With mTASK, we obtain for Hf2VPtSe6Te2 (space group Pm) a total magnetic moment per atom of 0.11 μB/atom.
With HSE06 hybrid DFT, we obtain for a (010) thin film of Fe2C (thickness ≈ 10 Å, Mn substituted for the outermost Fe) a total magnetic moment per atom of 1.59 μB/atom.
With r2SCAN meta-GGA, we obtain for the (10-10) surface of RhCoPt2 (space group R-3m) (7.8 Å slab) a total magnetic moment per atom of 0.97 μB/atom.
With r2SCAN meta-GGA, we obtain for PtCo3Al4 (space group Im-3m) a total magnetic moment per atom of 0.24 μB/atom.
Calculations on the (110) surface of CoPdZn2 (space group P4/mmm) (8.2 Å slab) with r2SCAN meta-GGA yield a total magnetic moment per atom of 0.45 μB/atom.
With DFT (PBEsol), we obtain for RhNi3Pd2 (space group P4/mmm) (remark: doubtful) a total magnetic moment per atom of 0.57 μB/atom.
Calculations on CrIr3 (space group Pm-3m) with rMS-RPBEl yield a total magnetic moment per atom of 0.34 μB/atom.
Calculations on the (100) surface of NiCu (space group Pnma) (7.0 Å slab) with DFT (PBEsol) yield a total magnetic moment per atom of 0.23 μB/atom.
Calculations on PtNi5 (space group P4/mmm) with DFT-LDA yield a total magnetic moment per atom of 0.55 μB/atom.
With r2SCAN meta-GGA, we obtain for Fe (space group P6/mmm) (remark: doubtful: it relaxed to a cell whose proportions differ from the given one's by over 8%) a total magnetic moment per atom of 2.82 μB/atom. In experiments on Fe (bcc ferrite (α)), the saturation moment per atom is 2.22 μB.
With HSE06 hybrid DFT, we obtain for H4MnSOCl2 (space group C2) a total magnetic moment per atom of 0.56 μB/atom.
Calculations on NiTi (space group P31m) with SCAN yield a total magnetic moment per atom of 0.19 μB/atom.
With HSE06 hybrid DFT, we obtain for a (001) thin film of AgNiO2 (around 7 Å in thickness, indices relative to the ordered structure's axes) a total magnetic moment per atom of 0.25 μB/atom.
Calculations on Ni4Co8Pd3Pt (space group P3m1) with HSE12s yield a total magnetic moment per atom of 1.31 μB/atom.
With r2SCAN+rVV10, we obtain for the (100) surface of CaMnIrGe2 (space group I-4m2) (6.0 Å slab) a total magnetic moment per atom of 0.74 μB/atom.
Calculations on HoSI (space group Pmmn) with DFT-LDA yield a total magnetic moment per atom of 1.33 μB/atom.
Calculations on CrZn8 (space group I4/mmm) with optB86b-vdW yield a total magnetic moment per atom of 0.36 μB/atom.
With DFT (PBEsol), we obtain for the (001) surface of NiSiO3 (space group C2/c) (7.3 Å slab) a total magnetic moment per atom of 0.40 μB/atom.
With r2SCAN meta-GGA, we obtain for a (100) thin film of HfMn2P2 (film thickness ~8 Å, plane indexed on the ordered lattice, Cr replacing the outermost Mn atoms) a total magnetic moment per atom of 0.75 μB/atom.
With r2SCAN meta-GGA, we obtain for Y6MnSn2 (space group P-62m) a total magnetic moment per atom of 0.00 μB/atom.
With AM05, we obtain for YbCoNiSi2 (space group F222) (remark: 4f moments left out) a total magnetic moment per atom of 0.00 μB/atom.
Calculations on the (110) surface of CrTaC2 (space group P4/mmm) (4.3 Å slab) with r2SCAN+SOC (remark: doubtful) yield a total magnetic moment per atom of 0.55 μB/atom.
Calculations on the (100) surface of CoPt8 (space group I4/mmm) (16.5 Å film) with vdW-DF2 yield a total magnetic moment per atom of 0.40 μB/atom.
With r2SCAN meta-GGA, we obtain for PbMn2Cl6 (space group P-31m) a total magnetic moment per atom of 1.11 μB/atom.